{"formula": "Ta6SnSb", "sg": "Pm-3, cubic", "xc": "PET-OMAD-S (machine-learned potential)", "remark": "doubtful: the cell and its end members may not have kept one structure", "alloy formation enthalpy from the Pm-3n parent compounds Ta3Sb and Ta3Sn [meV per atom]": -5.653}